CCSD(T)//ωB97X-D3(BJ) gives the gas-phase dissociative electron attachment e⁻ + Ag(MeCp) → Ag⁻ + MeCp (remark: not checked against measurements) a thermochemical threshold energy at 0 K of 0.23 eV.

r2SCAN-D4//ωB97X-D3(BJ) gives the gas-phase dissociative ionization e⁻ + NbCl4(OiPr) → NbCl3(OiPr) + Cl⁺ + 2 e⁻ (remark: not checked against measurements) a thermochemical threshold energy at 0 K of 16.49 eV.

PBE0-D3(BJ)//ωB97X-D3(BJ) predicts that the gas-phase dissociative electron attachment e⁻ + Sn(hmds)(OH) → Sn(hmds)⁻ + OH (hmds: bis(trimethylsilyl)amido) (remark: not checked against measurements) has a thermochemical threshold energy at 0 K of 2.73 eV.

ωB97M-V//ωB97X-D3(BJ) gives the gas-phase ion-pair formation e⁻ + Y(NMe2)2(OH) → Y(NMe2)2⁺ + OH⁻ + e⁻ (remark: not checked against measurements) a thermochemical threshold energy at 0 K of 8.85 eV.

ωB97M-V//ωB97X-D3(BJ) predicts that the gas-phase ion-pair formation e⁻ + CoCp(CO)(NMe3) → Co(CO)(NMe3)⁺ + Cp⁻ + e⁻ (remark: not checked against measurements; the double hybrid and the other functionals disagree; a ground state's spin is unsure) has a thermochemical threshold energy at 0 K of 6.66 eV.

ωB97M-V//ωB97X-D3(BJ) predicts that the gas-phase dissociative electron attachment e⁻ + SiF3(iPr-amd) → SiF2(iPr-amd)⁻ (rearranged) + F (iPr-amd: N,N'-diisopropylacetamidinato) (remark: not checked against measurements) has a thermochemical threshold energy at 0 K of 5.07 eV.

CCSD(T)//ωB97X-D3(BJ) gives dissociative ionization of isolated BCl2(Me-amd) by electron impact, forming BCl2 plus Me-amd⁺ in a rearranged structure and 2 electrons (Me-amd: N,N'-dimethylacetamidinato) (remark: not checked against measurements) a thermochemical threshold energy at 0 K of 13.58 eV.

B2GP-PLYP-D3(BJ)//ωB97X-D3(BJ) gives the gas-phase electron-impact dissociative ionization e + Y(OAc)3 → Y(OAc)2⁺ + OAc + 2e (remark: not checked against measurements) a thermochemical threshold energy at 0 K of 11.36 eV.

ωB97M-V//ωB97X-D3(BJ) gives the gas-phase dissociative electron attachment e⁻ + CuF(hfac) → CuF⁻ + hfac (hfac: hexafluoroacetylacetonato) (remark: not checked against measurements) a thermochemical threshold energy at 0 K of 2.00 eV.

PBE0-D3(BJ)//ωB97X-D3(BJ) gives the gas-phase dissociative electron attachment e⁻ + Sn(OH)(iPr-amd) → Sn(OH) + iPr-amd⁻ (iPr-amd: N,N'-diisopropylacetamidinato) (remark: not checked against measurements) a thermochemical threshold energy at 0 K of 1.72 eV.

B2GP-PLYP-D3(BJ)//ωB97X-D3(BJ) predicts that the gas-phase dissociative ionization e⁻ + Cr(CO)5(SMe2) → Cr(CO)4(SMe2)⁺ + CO + 2 e⁻ (remark: not checked against measurements; the double hybrid and the other functionals disagree; a ground state's spin is unsure) has a thermochemical threshold energy at 0 K of 9.82 eV.

B2GP-PLYP-D3(BJ)//ωB97X-D3(BJ) gives the gas-phase ion-pair formation e⁻ + AsMe2(SiMe3) → AsMe2⁻ + SiMe3⁺ + e⁻ (remark: not checked against measurements) a thermochemical threshold energy at 0 K of 8.40 eV.

PBE0-D3(BJ)//ωB97X-D3(BJ) gives the gas-phase dissociative ionization e⁻ + Sc(OEt)3 → Sc(OEt)2⁺ + OEt + 2 e⁻ (remark: not checked against measurements; a structure keeps a stray imaginary mode) a thermochemical threshold energy at 0 K of 10.23 eV.

B2GP-PLYP-D3(BJ)//ωB97X-D3(BJ) gives the gas-phase dissociative electron attachment e⁻ + WCl5(OtBu) → WCl4(OtBu)⁻ + Cl (remark: not checked against measurements) a thermochemical threshold energy at 0 K of 0.01 eV.

ωB97M-V//ωB97X-D3(BJ) predicts that the gas-phase dissociative ionization e⁻ + Hf(NiPr2)(OMe)3 → Hf(NiPr2)(OMe)2⁺ (rearranged) + OCH3 + 2 e⁻ (remark: not checked against measurements) has a thermochemical threshold energy at 0 K of 10.41 eV.

ωB97M-V//ωB97X-D3(BJ) predicts that the gas-phase dissociative electron attachment e⁻ + Ti(OMe)3(OSiMe3) → Ti(OMe)3⁻ + OSiMe3 (remark: not checked against measurements) has a thermochemical threshold energy at 0 K of 4.61 eV.

CCSD(T)//ωB97X-D3(BJ) predicts that the gas-phase dissociative electron attachment e⁻ + TiCpF2 → TiF2⁻ + Cp (remark: not checked against measurements) has a thermochemical threshold energy at 0 K of 3.28 eV.

CCSD(T)//ωB97X-D3(BJ) gives the gas-phase ion-pair formation e⁻ + MgCp(SMe) → MgCp⁺ + SMe⁻ + e⁻ (remark: not checked against measurements) a thermochemical threshold energy at 0 K of 8.06 eV.

B2GP-PLYP-D3(BJ)//ωB97X-D3(BJ) predicts that the gas-phase ion-pair formation e⁻ + Co(CO)(NO)(PMe3) → Co(NO)(PMe3)⁻ + CO⁺ + e⁻ (remark: not checked against measurements; an electronic state is unsure; a structure keeps a stray imaginary mode) has a thermochemical threshold energy at 0 K of 15.80 eV.

ωB97M-V//ωB97X-D3(BJ) gives the gas-phase dissociative ionization e⁻ + Y(NH2)(OEt)2 → Y(OEt)2⁺ + NH2 + 2 e⁻ (remark: not checked against measurements) a thermochemical threshold energy at 0 K of 9.44 eV.

B2GP-PLYP-D3(BJ)//ωB97X-D3(BJ) predicts that the gas-phase dissociative electron attachment e⁻ + Cr(CO)5(NH3) → Cr(CO)4(NH3)⁻ + CO (remark: not checked against measurements) has a thermochemical threshold energy at 0 K of 0.48 eV.

r2SCAN-D4//ωB97X-D3(BJ) gives the gas-phase dissociative ionization e⁻ + Mo(vtms)(CO)4 → Mo(CO)4 + SiMe3(vinyl)⁺ + 2 e⁻ (vtms: vinyltrimethylsilane) (remark: not checked against measurements; a structure keeps a stray imaginary mode) a thermochemical threshold energy at 0 K of 10.33 eV.

PBE0-D3(BJ)//ωB97X-D3(BJ) predicts that the gas-phase dissociative ionization e⁻ + AsMe2(OSiMe3) → AsMe2⁺ + OSiMe3 + 2 e⁻ (remark: not checked against measurements) has a thermochemical threshold energy at 0 K of 11.46 eV.

CCSD(T)//ωB97X-D3(BJ) predicts that the polar dissociation of an isolated GeCl3(NCO) molecule to GeCl2(NCO)⁺ and Cl⁻ by electron impact (remark: not checked against measurements) has a thermochemical threshold energy at 0 K of 8.68 eV.

r2SCAN-D4//ωB97X-D3(BJ) predicts that the gas-phase dissociative electron attachment e⁻ + CoCp(CO)(py) → CoCp(CO)⁻ + pyridine (py: pyridine) (remark: not checked against measurements; a ground state's spin is unsure) has a thermochemical threshold energy at 0 K of -0.40 eV.

B2GP-PLYP-D3(BJ)//ωB97X-D3(BJ) gives the gas-phase dissociative electron attachment e⁻ + SbCl2(OSiMe3) → SbCl(OSiMe3)⁻ + Cl (remark: not checked against measurements) a thermochemical threshold energy at 0 K of 2.01 eV.

r2SCAN-D4//ωB97X-D3(BJ) predicts that the gas-phase dissociative electron attachment e⁻ + Ni(OH)(iPr-amd) → Ni(iPr-amd) + OH⁻ (iPr-amd: N,N'-diisopropylacetamidinato) (remark: not checked against measurements) has a thermochemical threshold energy at 0 K of 2.48 eV.

CCSD(T)//ωB97X-D3(BJ) gives the gas-phase ion-pair formation e⁻ + SnCl2(OMe2) → SnCl(OMe2)⁺ + Cl⁻ + e⁻ (remark: not checked against measurements) a thermochemical threshold energy at 0 K of 6.63 eV.

r2SCAN-D4//ωB97X-D3(BJ) gives the gas-phase dissociative electron attachment e⁻ + CoCp(py) → Co(py)⁻ + Cp (py: pyridine) (remark: not checked against measurements; the double hybrid and the other functionals disagree; a ground state's spin is unsure) a thermochemical threshold energy at 0 K of 2.91 eV.

CCSD(T)//ωB97X-D3(BJ) predicts that the gas-phase dissociative electron attachment e⁻ + S(NMe2)2 → S(NMe2) + NMe2⁻ (remark: not checked against measurements) has a thermochemical threshold energy at 0 K of 1.60 eV.

PBE0-D3(BJ)//ωB97X-D3(BJ) gives the gas-phase dissociative ionization e⁻ + Co(CO)(NO)(thf) → Co(CO)(thf) + NO⁺ + 2 e⁻ (thf: tetrahydrofuran) (remark: not checked against measurements) a thermochemical threshold energy at 0 K of 11.48 eV.

ωB97M-V//ωB97X-D3(BJ) predicts that the gas-phase dissociative ionization e⁻ + AlMe2(NC4H8) → AlMe(NC4H8)⁺ + CH3 + 2 e⁻ (ligand: pyrrolidino) (remark: not checked against measurements) has a thermochemical threshold energy at 0 K of 9.69 eV.